DFT results

GaZnAg2 [I-4m2, No. 119]; optB88-vdW; DOS within ~0.2 eV of E_F: 0.329 states/eV per atom; mean magnitude of the group velocity on the Fermi surface: 8.998 10⁵ m/s
W3Si4 [I4/mmm, No. 139], strained +3.38% in shear between [110] and [001]; DFT (r2SCAN); DOS within ~0.2 eV of E_F: 0.171 states/eV per atom; energy relative to the unstrained structure: 11.18 meV per atom; tangential stress: 7.719 GPa
InB2P2Sb [P3m1, No. 156], constrained to the GaB2P2Sb lattice; vdW-DF3-opt2; DOS within ~0.2 eV of E_F: 0.161 states/eV per atom
AuSr2 [Cmce, No. 64]; hybrid DFT (HSE06); DOS within ~0.2 eV of E_F: 0.723 states/eV per atom
TiSSe [R-3m, No. 166]; HSE06+D3(BJ); DOS within ~0.2 eV of E_F: 0.086 states/eV per atom
CdKI2Br [P4/mmm, No. 123]; LDA (VWN); DOS within ~0.2 eV of E_F: 0.183 states/eV per atom
CoHf2N [Cmcm, No. 63], -2.4% [010] uniaxial strain, lateral dimensions fixed; DFT (PBEsol); DOS within ~0.2 eV of E_F: 0.672 states/eV per atom; energy relative to the unstrained structure: 8.905 meV per atom; tension-positive uniaxial stress: -8.957 GPa
RuSi [Pnma]; WC; DOS within ~0.2 eV of E_F: 0.679 states/eV per atom
Zr3S4Te2 [P3m1], -3% biaxial strain in the (0001) plane, other dimensions held; DFT-LDA; DOS within ~0.2 eV of E_F: 0.287 states/eV per atom
Si3CSn2 [Imm2, No. 44]; hybrid DFT (HSE06); DOS within ~0.2 eV of E_F: 0.058 states/eV per atom; polycrystalline shear modulus in the Voigt-Reuss-Hill approximation: 53.34 GPa; polycrystalline Young's modulus (Hill): 133.7 GPa; ν_H: 0.253; theoretical Vickers hardness (H_v, empirical model): 8.054 GPa; polycrystalline longitudinal sound velocity: 5.986 km/s
W2TaC2 [Immm, No. 71]; DFT-LDA; DOS within ~0.2 eV of E_F: 0.336 states/eV per atom
SrNi2B2N [I4/mmm]; MS2; DOS within ~0.2 eV of E_F: 0.429 states/eV per atom
AgBaN2 [P4/mmm, No. 123], constrained to the BaAgO2 lattice; DFT-LDA; DOS within ~0.2 eV of E_F: 1.218 states/eV per atom; mean magnitude of the group velocity on the Fermi surface: 3.078 10⁵ m/s
ZnZrSc2 [P4/mmm, No. 123]; hybrid DFT (HSE06); DOS within ~0.2 eV of E_F: 0.763 states/eV per atom; polycrystalline shear modulus in the Voigt-Reuss-Hill approximation: 49.76 GPa; polycrystalline Young's modulus (Hill): 122.3 GPa; c11: 131.6 GPa; c12: 37.83 GPa; c13: 56.73 GPa
Hf4N [Cmmm, No. 65]; DFT (PBEsol); DOS within ~0.2 eV of E_F: 0.494 states/eV per atom
AgSr2Si [Amm2, No. 38]; DFT (PBEsol); DOS within ~0.2 eV of E_F: 0.597 states/eV per atom; mean magnitude of the group velocity on the Fermi surface: 3.310 10⁵ m/s; polycrystalline shear modulus in the Voigt-Reuss-Hill approximation: 18.75 GPa; polycrystalline Young's modulus (Hill): 48.17 GPa; Drude plasma energy ħω_p averaged over directions: 2.779 eV; direction-averaged resistivity scaling figure of merit (ρ_0λ): 25.90 10⁻¹⁶ Ω m²
W3P [Pm-3n, No. 223]; DFT (PBEsol); DOS within ~0.2 eV of E_F: 0.553 states/eV per atom
Sn2Rh [I4/mcm, No. 140], (110) in-plane biaxial strain of +3%, no out-of-plane cell relaxation; DFT (PBEsol); DOS within ~0.2 eV of E_F: 0.439 states/eV per atom; energy relative to the unstrained structure: 28.23 meV per atom; average in-plane normal stress (+ tensile, − compressive): 7.166 GPa
Au5YAs [P4/mmm, No. 123]; hybrid DFT (HSE06); DOS within ~0.2 eV of E_F: 0.368 states/eV per atom
NiGe [P4/nmm]; DFT (PBEsol); DOS within ~0.2 eV of E_F: 0.328 states/eV per atom; mean magnitude of the group velocity on the Fermi surface: 5.756 10⁵ m/s
SnCdNaK [F-43m, No. 216]; r2SCAN+D3(BJ); DOS within ~0.2 eV of E_F: 0.064 states/eV per atom
Ni2SrSi2N [I4/mmm, No. 139]; DFT (PBEsol); DOS within ~0.2 eV of E_F: 0.331 states/eV per atom; polycrystalline shear modulus in the Voigt-Reuss-Hill approximation: 57.59 GPa; polycrystalline Young's modulus (Hill): 151.4 GPa; c11: 169.4 GPa; c12: 93.05 GPa; c13: 114.1 GPa
AlTa [P4/nmm, No. 129], constrained to the WAl lattice; HSE12s+SOC; DOS within ~0.2 eV of E_F: 0.577 states/eV per atom; mean magnitude of the group velocity on the Fermi surface: 5.190 10⁵ m/s
Mo3Ta5 [Im-3m, No. 229]; DFT (PBEsol); DOS within ~0.2 eV of E_F: 0.969 states/eV per atom
antiperovskite Mn3InN [Pm-3m]; hybrid DFT (HSE06); DOS within ~0.2 eV of E_F: 0.233 states/eV per atom; spin polarization ratio near the Fermi energy: 53.78 %; largest local magnetic moment (spin contribution): 4.111 μB
Ta4NbMoC3 [P3m1]; DFT (PBEsol) (remark: doubtful: the k-mesh, or the interpolation on it, may be too coarse); DOS within ~0.2 eV of E_F: 0.325 states/eV per atom
AuZr [P4/nmm, No. 129]; sX-LDA; DOS within ~0.2 eV of E_F: 0.487 states/eV per atom; mean magnitude of the group velocity on the Fermi surface: 5.390 10⁵ m/s
Pd2TiHf3 [P4mm, No. 99], under biaxial strain of -1.6% in the (001) plane; DFT (PBEsol); DOS within ~0.2 eV of E_F: 0.697 states/eV per atom; energy relative to the unstrained structure: 3.080 meV per atom; average in-plane normal stress (+ tensile, − compressive): -1.733 GPa
MoTa5Si2 [P-4m2, No. 115]; DFT (r2SCAN); DOS within ~0.2 eV of E_F: 0.847 states/eV per atom
L12 InPt3; DFT-LDA; DOS within ~0.2 eV of E_F: 0.735 states/eV per atom; mean magnitude of the group velocity on the Fermi surface: 4.020 10⁵ m/s
Si3C [P3m1, No. 156], under 5 GPa pressure; DFT (PBEsol); DOS within ~0.2 eV of E_F: 0.287 states/eV per atom; mean magnitude of the group velocity on the Fermi surface: 6.520 10⁵ m/s; Drude plasma energy ħω_p averaged over directions: 5.136 eV; free-carrier plasma energy in the ab plane: 5.611 eV; ħω_p,c: 4.023 eV; direction-averaged resistivity scaling figure of merit (ρ_0λ): 13.67 10⁻¹⁶ Ω m²
LaEuPo2 [P4/mmm], +2.25% shear strain between [001] and [100]; DFT (r2SCAN); DOS within ~0.2 eV of E_F: 0.464 states/eV per atom; mean magnitude of the group velocity on the Fermi surface: 5.924 10⁵ m/s; spin polarization ratio near the Fermi energy: 8.91 %; largest local magnetic moment (spin contribution): 6.967 μB; energy relative to the unstrained structure: 0.777 meV per atom; tangential stress: 0.296 GPa